DFT results

Q: What does rev-vdW-DF2 give for Si3H8* → SiH3SiHSiH3* + H* over RuSi(110) in the CsCl structure type, Ru/Si-terminated, carrying 3.1 PF3/nm² (simulation cell of 0.97 nm² in the surface plane)?
A: The Si-H separation at the saddle point for the dissociating bond is 2.17 angstrom, the magnitude of the imaginary vibrational wavenumber at the saddle point, slab kept rigid is 852 cm-1, the Bader charge on the adsorbate in the transition state (net) is 0.11 e and the E_ZPE(TS) − E_ZPE(IS) is -0.09 eV.